Simulation summary

| formula | symmetry | case | theory | remark | result |
|---|---|---|---|---|---|
| titanium aluminum nitride Ti₂AlN | P6₃/mmc | titanium-site tin (Sn_Ti) | optB86b-vdW on r2SCAN geometries | not checked against measurements | heat of solution of tin (references: bulk Sn and bulk Ti) 3.92 eV |
| tantalum nitride Ta₄N₅ | I4/m | nitrogen-site nickel (Ni_N), the lowest of the inequivalent sites | r2SCAN | not checked against measurements | Ni impurity formation energy, referenced to bulk Ni and N₂ 3.25 eV |
| interstitial Ru in amorphous La₂Hf₂O₇ | - | charge 0, mean over cells' lowest sites | HSE06 on r2SCAN geometries | not checked against measurements; a learned potential made the glass | dissolution energy with respect to a free Ru atom -2.66 eV |
| molybdenum mononitride (MoN) | Pnma | bromine trapped by the molybdenum vacancy, Br next to 5 Mo and 6 N, host N displaced off the lattice sites, including the vacancy's formation, Br taken from HBr with release of H2, removed Mo referred to the pure element | r2SCAN | not checked against measurements; the defect's cell may have distorted, which slightly raises its energy; the small cell strains the trapped impurity, raising its energy | solution energy without ZPE correction 7.00 eV; ZPE-corrected solution energy 7.02 eV |
| an extra Pt atom in amorphous Ti35Al15N50 | - | relaxed from the largest voids, mean over sites | r2SCAN | not checked against measurements; a learned potential made the glass; the glass settled further at some sites | formation energy in the Pt-rich limit (bulk Pt reference) 0.06 eV |
| RuTi | Pm-3m | C trapped at a vacancy of Ru, C next to 1 Ru and 4 Ti, including the vacancy's formation, C taken from CH4 with release of H2, removed Ru referred to the pure element | PBEsol on rescaled r2SCAN geometries | not checked against measurements | solution energy without ZPE correction 4.45 eV; ZPE-corrected solution energy (ZPE from r2SCAN) 3.90 eV |
| rhodium silicide (RhSi) | Pnma | chlorine trapped by the rhodium vacancy, Cl next to 4 Si and 1 Rh, including the vacancy's formation, Cl taken from Cl2 gas, removed Rh referred to the pure element | PBEsol on rescaled r2SCAN geometries | not checked against measurements | solution energy without ZPE correction 3.97 eV; ZPE-corrected solution energy (ZPE from r2SCAN) 4.01 eV |
| titanium aluminide (TiAl) | P4/mmm | argon trapped by the aluminum vacancy, Ar next to 4 Ti and 4 Al, including the vacancy's formation, Ar taken from Ar gas, removed Al referred to the pure element | RPBE on rescaled r2SCAN geometries | not checked against measurements; run without spin, though r2SCAN would give the crystal moments | solution energy without ZPE correction 6.91 eV; ZPE-corrected solution energy (ZPE from r2SCAN) 6.94 eV |